Computed values

PBEsol run on W5AlN6 [P3m1], neutral W vacancy (site 1 of 5), 48-atom cell, from the pure elements finished: defect formation enthalpy ΔHf = 1.95 eV
r²SCAN+SOC run on Hf3Zr3TaN8 [R-3m], neutral Ta_{Hf} center, 30-atom cell, from the pure elements (remark: doubtful: it includes the strain energy of another functional's geometry) finished: defect formation enthalpy ΔHf = 1.78 eV
r²SCAN+D3(BJ) run on Pt5S2Se6Te2 [Cm], neutral Vac_{Pt} center (next to 4 Se and 2 Te), 30-atom cell, from the pure elements finished: defect formation enthalpy ΔHf = 2.94 eV
PBEsol run on RuCo2PtAl4 [Cmmm], neutral Vac_{Co} center, 32-atom cell, from the pure elements finished: defect formation enthalpy ΔHf = 1.15 eV
r²SCAN+rVV10 run on V4CrCo [P4/mmm], neutral O_{i} center, 24-atom cell, from the pure elements finished: defect formation enthalpy ΔHf = -2.71 eV
PBEsol run on Ti4MoC4N [R-3m], neutral N interstitial, 40-atom cell, from the pure elements finished: defect formation enthalpy ΔHf = 3.89 eV
HSE06 run on SnGeTe3 [P-31m], neutral Te-on-Sn antisite, 30-atom cell, from the pure elements (remark: doubtful: it includes the strain energy of another functional's geometry) finished: defect formation enthalpy ΔHf = 1.02 eV
MACE-MPA-0 (machine-learned potential) run on IrPt3 [Pm-3m], neutral Ir vacancy, 32-atom cell, Ir-rich finished: defect formation enthalpy ΔHf = 0.46 eV